Simulation summary

With HSE06 on r2SCAN+rVV10 geometries, we obtain for cubic rocksalt (B1) AlN with strontium and hafnium substituting 8.33% and 8.33% of the cations, respectively (σ = 0, single SQS configuration, Al40Sr4Hf4N48) (remark: this method missed its lab check) a theoretical band gap (counting any defect levels) of 3.58 eV.

With HSE06 on r2SCAN+rVV10 geometries, we obtain for wurtzite AlN with Hf on 6.25% of the cation sites and compensating vacancies on 2.08% of the cation sites ((0001) film at +3% biaxial strain, one quasi-random Al44Hf3N48 cell, uniform polarization reversal through the layered hexagonal structure) a theoretical band gap (at the transition state) of 4.05 eV.

Calculations on perovskite SrHfO3:In,Ta (1 In_Hf + 1 Ta_Hf per 8 f.u.) (most stable configuration found, cell and ions fully relaxed, P-1 symmetry) with DD-PBE0 on r2SCAN+rVV10 geometries (remark: not checked against measurements) yield a theoretical band gap of 5.35 eV.

Calculations on HfO2:Sc (Pca2₁, 6.25% cation-site substitution, 1.56% of O sites vacant for charge balance) ((001) epitaxial film, biaxial strain of 0%, alloy modelled by one Hf30Sc2O63 SQS, spatially uniform switching by oxygen transit through the metal planes, via Pbcm) with HSE06 on r2SCAN+rVV10 geometries yield a theoretical band gap (at the transition state) of 4.91 eV.

Calculations on the monoclinic P21/c phase of Hf0.75Zr0.25O2 with 6.25% uncompensated vacancies on the O sublattice (σ = 0, single SQS configuration, Hf24Zr8O60) with HSE06 on r2SCAN+rVV10 geometries (remark: not checked against measurements) yield a theoretical band gap (counting any defect levels) of 1.55 eV.

Calculations on scandium and hydrogen co-doped monoclinic Hf0.5Zr0.5O2 (P21/c) with cation-site and anion-site dopant fractions of 6.25% and 3.12% respectively (σ = 0, single SQS configuration, Hf15Zr15Sc2O62H2) with HSE06 on r2SCAN+rVV10 geometries (remark: not checked against measurements) yield a theoretical band gap (counting any defect levels) of 5.47 eV.

With HSE06 on r2SCAN+rVV10 geometries, we obtain for vacancy-compensated Ho-doped Hf0.5Zr0.5O2 (monoclinic, P21/c) with 6.25% Ho on cation sites and 1.56% vacancies on O sites (σ = 0, single SQS configuration, Hf15Zr15Ho2O63) (remark: not checked against measurements; 4f levels left out) a theoretical band gap (counting any defect levels) of 5.24 eV.

With DFT (LDA), we obtain for the antipolar Pbca phase of ZrO2 with Ge and Sn substituted on 3.12% and 3.12% of the cation sites, respectively (σ = 0, single SQS configuration, Zr30GeSnO64) (remark: not checked against measurements) a theoretical band gap (counting any defect levels) of 3.33 eV.

Calculations on Sc-doped rocksalt Zn0.67Mg0.33O with Sc on 8.33% of cation sites and charge-compensating cation vacancies on 4.17% (σ = 0, single SQS configuration, Zn26Mg16Sc4O48) with HSE06 on r2SCAN+rVV10 geometries (remark: this method missed its lab check) yield a theoretical band gap (counting any defect levels) of 3.83 eV.

With DFT-r2SCAN, we obtain for tetragonal (P42/nmc) HfO2 with Al on 3.12% of the cation sites and P on 3.12% of the cation sites (stress-free, one quasi-random Hf30AlPO64 cell) (remark: not checked against measurements; the tetragonal cell is distorted, and is tetragonal only on average) a theoretical band gap (counting any defect levels) of 4.94 eV.

With HSE06 on r2SCAN+rVV10 geometries, we obtain for Al0.75Sc0.25N, layered hexagonal, buckling suppressed by constraint, Si dopant on 6.25% and compensating V_cation on 2.08% of cation sites (epitaxially strained to the (0001) plane of the wurtzite phase at 0% biaxial strain, single Al32Sc12Si3N48 SQS) (remark: this method missed its lab check) a theoretical band gap (counting any defect levels) of 3.04 eV.

Calculations on polar orthorhombic (Pca2_1) ZrO2, Sr on 3.12% of cation sites, compensating O vacancies on 1.56% of O sites, uncompensated O vacancies on 3.12% of O sites (at zero stress, one Zr31SrO61 SQS realization, spatially uniform switching, roles of polar and spacer layers exchanged) with HSE06 on r2SCAN+rVV10 geometries yield a theoretical band gap (at the transition state) of 1.90 eV.

With DFT-r2SCAN, we obtain for HfO2:Sr (Pca2₁, 6.25% cation-site substitution, 3.12% of O sites vacant for charge balance) (epitaxially strained to the (001) plane of the polar phase at 0% biaxial strain, in its own lowest-energy orientation, single Hf30Sr2O62 SQS) (remark: not checked against measurements) a theoretical band gap (counting any defect levels) of 4.14 eV.

Calculations on Mg/Zr co-substituted wurtzite Al0.75Sc0.25N with cation-site fractions of 8.33% Mg and 8.33% Zr (σ = 0, single SQS configuration, Al28Sc12Zr4Mg4N48) with HSE06 on r2SCAN+rVV10 geometries (remark: this method missed its lab check) yield a theoretical band gap (counting any defect levels) of 3.42 eV.

Calculations on zinc blende Al0.75Sc0.25N with Ca on 2.08% of the cation sites and O on 2.08% of the anion sites (stress-free, one quasi-random Al35Sc12CaN47O cell) with HSE06 on r2SCAN+rVV10 geometries (remark: this method missed its lab check) yield a theoretical band gap (counting any defect levels) of 3.72 eV.

With HSE06 on r2SCAN+rVV10 geometries, we obtain for layered hexagonal (held flat) Zn0.67Mg0.33O with Al on 4.17% of the cation sites and compensating vacancies on 2.08% of the cation sites (stress-free, one quasi-random Zn29Mg16Al2O48 cell) (remark: this method missed its lab check) a theoretical band gap (counting any defect levels) of 3.16 eV.